First-principles data

At the r²SCAN level, a LiNbO3-type PbNiO<sub>3</sub>(11-23) slab shows a specific surface energy of 1.05 J/m².

At the r2SCAN+rVV10 level, Br6 Po1 Ru1 [P2/c] (remark: the magnetic order is undecided) shows a net magnetic moment μ of 0.08 μB/atom.

According to derived from AFQMC on cohesion (with the RPA's size correction), ZB GaAs has a correlation component E<sub>coh</sub>^corr of the cohesive energy of 1.65 eV atom⁻¹.

At the r²SCAN level, K1 S6 Sb3 [C2/c] shows a volume of 28.2 Å³ per atom.

According to r²SCAN, the (001) surface of Th2COTe [I-4m2] (another cut) (remark: may be polar) has a specific surface energy of 1.47 J/m².

According to r²SCAN, H6 Ni1 V2 [Immm] has a ρ<sub>calc</sub> of 4.87 g/cc, an energy relative to the most stable decomposition products of 37 meV atom⁻¹, a cohesive energy of 3.27 eV atom⁻¹ and a density of states at the Fermi energy of 0.22 per eV per atom.

At the r²SCAN level, Co1 S5 Sb2 Sr1 [P2<sub>1</sub>2<sub>1</sub>2<sub>1</sub>] shows a volume of 23.1 Å³ per atom.

According to G0W0@HSE06 with spin-orbit coupling, Te [Pm-3m] has a signed inversion gap at the G0W0 level (negative when bands are inverted) of -0.08 eV and an energy margin of the class assignment at the G0W0 level of 0.08 eV.